With r2SCAN, we obtain for chalcostibite copper antimony disulfide [Pnma, no. 62] (r2SCAN+rVV10 optimized structure) a high-frequency dielectric constant of 12.3. Calculations on AuRbI₃ [C2/m, no. 12] with RPBE (remark: it relaxed far from the starting structure) yield a calculated smallest direct gap of 0.88 eV. Calculations on FeB-type zirconium monosilicide (single point on the r2SCAN geometry) with RPA (remark: from hcp Zr) yield a heat of formation of -0.93 eV/atom. As measured, it has a formation enthalpy of -37 kcal/mol, or -0.802 eV/atom (FeB type, 298 K). With revPBE, we obtain for ZnCs₂Ge₃S₈ [P2₁/c, no. 14] (remark: it relaxed far from the starting structure) a heat of formation of -0.72 eV/atom.